Computed values

| formula | symmetry | case | functional | remark | result |
|---|---|---|---|---|---|
| 4H-carborundum | - | phosphorus at the carbon position complexed with a missing carbon atom, kk configuration on C sites, total magnetic moment 0 μ_B for q = +3 and 1 μ_B for q = +2 | r²SCAN + one-dimensional multiphonon theory with HSE06 coupling | the pair isn't bound at some charges; from an extrapolated curve; other routes probably dominate; such values missed their lab check badly, and real capture can be far faster | direct nonradiative multiphonon electron capture cross section at T = 300 K, initial charge state +3 1.1e-22 cm² |
| diamond cubic elemental silicon | #227 | substitutional carbon complexed with substitutional platinum, spin state with total moment 0 μB for defect charge 0 and 1 μB for defect charge -1 | HSE06 + one-dimensional multiphonon theory | from an extrapolated curve; such values missed their lab check badly, and real capture can be far faster | direct nonradiative multiphonon electron capture cross section at T = 300 K, initial charge state 0 9.4e-16 cm²; direct nonradiative multiphonon electron capture cross section at T = 150 K, initial charge state 0 1.1e-15 cm²; direct nonradiative multiphonon electron capture cross section at T = 450 K, initial charge state 0 8e-16 cm²; direct multiphonon rate coefficient for electron capture at T = 300 K into the defect with initial charge q = 0 1.9e-08 cm³/s; Eσ for electron capture near 300 K, initial charge state q = 0 -0.01 eV |
| zinc-blende gallium(III) arsenide | - | gallium on the arsenic site, spin state with total moment 3 μB for defect charge +1 and 2 μB for defect charge 0 | HISS + one-dimensional multiphonon theory with HSE06 coupling | the spin is unsure; such values missed their lab check badly, and real capture can be far faster | direct nonradiative multiphonon hole capture cross section at T = 300 K, initial charge state 0 4.9e-14 cm² |
| zinc-blende GaP | F-43m | Ge on P's site, net spin 1 μB at charge 0 and 0 μB at charge -1 | HISS + one-dimensional multiphonon theory with HSE06 coupling | from an extrapolated curve; near or past the s-wave limit, so it only shows fast capture; such values missed their lab check badly, and real capture can be far faster | direct nonradiative multiphonon hole capture cross section at T = 300 K, initial charge state -1 3.7e-13 cm² |
| antiferrodistortive strontium titanium oxide | - | gold at the titanium position, spin state with total moment 1 μB for defect charge 0 and 0 μB for defect charge -1 | DD-r²SCAN + one-dimensional multiphonon theory with HSE06 coupling | one charge is never the lowest (negative U); depends on the cell's size; may include a distortion of the host itself; such values missed their lab check badly, and real capture can be far faster | direct nonradiative multiphonon electron capture cross section at T = 300 K, initial charge state 0 9.8e-16 cm² |
| hexagonal gallium(III) nitride | - | indium at the gallium position complexed with the nitrogen self-interstitial, spin state with total moment 1 μB for defect charge +2 and 2 μB for defect charge +1 | HSE06 + one-dimensional multiphonon theory | the pair isn't bound at some charges; depends on where the coupling is taken; such values missed their lab check badly, and real capture can be far faster | direct nonradiative multiphonon hole capture cross section at T = 300 K, initial charge state +1 1.5e-17 cm²; direct nonradiative multiphonon hole capture cross section at T = 150 K, initial charge state +1 2e-18 cm²; direct nonradiative multiphonon hole capture cross section at T = 450 K, initial charge state +1 3.7e-17 cm²; direct multiphonon rate coefficient for hole capture at T = 300 K into the defect with initial charge q = +1 1.5e-10 cm³/s; thermal activation energy of σp near 300 K, hole capture by the defect in charge state +1 0.07 eV |
| indium gallium zinc oxide | #10 | tin at the indium position complexed with tungsten at the indium position, ordered cation arrangement, In site with 6 O at 2.19 Å average plus In site with 6 O at 2.19 Å average, magnetization 1 μB in charge state +3, 2 μB in charge state +2, metastable geometry in charge state +3 | HSE06 + one-dimensional multiphonon theory | the pair isn't bound at some charges; such values missed their lab check badly, and real capture can be far faster | direct nonradiative multiphonon electron capture cross section at T = 300 K, initial charge state +3 3.4e-14 cm²; direct nonradiative multiphonon electron capture cross section at T = 150 K, initial charge state +3 7.5e-14 cm²; direct nonradiative multiphonon electron capture cross section at T = 450 K, initial charge state +3 2e-14 cm²; direct multiphonon rate coefficient for electron capture at T = 300 K into the defect with initial charge q = +3 7.9e-07 cm³/s; Eσ for electron capture near 300 K, initial charge state q = +3 -0.03 eV |
| w-aluminium nitride | - | arsenic at the aluminum position, spin state with total moment 0 μB for defect charge +2 and 1 μB for defect charge +1 | r²SCAN + one-dimensional multiphonon theory with HSE06 coupling | one charge is never the lowest (negative U); such values missed their lab check badly, and real capture can be far faster | direct nonradiative multiphonon hole capture cross section at T = 300 K, initial charge state +1 8e-24 cm² |